Simulation summary

interstitial O at the asymmetric 53° grain boundary (12 -10 -2 3)/(-4 -6 10 13) in hcp Ru (site ranked 153 of 161 from the most stable by a learned potential, 0.77 solute atoms per nm²) was studied in GGA-PBEsol (remark: not checked against measurements), where its segregation energy from its most stable site in bulk Ru (negative if bound) equals 0.39 eV.